First-principles data

When the gas-phase dissociative ionization e⁻ + GeH3(SiMe3) → GeH3⁺ + SiMe3 + 2 e⁻ is calculated with ωB97M-V//ωB97X-D3(BJ) (remark: not checked against measurements), the 0 K thermochemical threshold energy is 11.17 eV.
We ran r2SCAN meta-GGA on an O atom (bonded to 4 In; to 3 In without the defect; 3.28 Å from the defect) at interstitial H (charge -1; as a hydroxyl; nearest metals In at 2.6 Å, In at 2.6 Å, In at 2.8 Å, In at 2.9 Å and In at 3.0 Å) in amorphous In2O3 (remark: not checked against measurements; a learned potential made the glass; it may ionize in a larger cell; metals trap two of the electrons, and in HSE06 such forms are almost never as stable as charge +1; includes a lasting rearrangement of the glass; without the cell's charged background, about 0.2 eV higher per unit of positive charge; with the core hole its sign may differ) and found that its initial-state O 1s core-level binding energy shift relative to the O average in the defect-free film is -0.11 eV and its defect-induced initial-state shift in the O 1s binding energy of the same atom is -0.05 eV.